Computed values

compound & space group & functional & remark & E$_{mix}$ (ref. CaZnSn and BaZnSn, both P63mc) [meV atom⁻¹] \\
\hline
BaCaZn$_2$Sn$_2$ & Cm & PBEsol & doubtful: the cell and its end members may not have kept one structure & 1.633 \\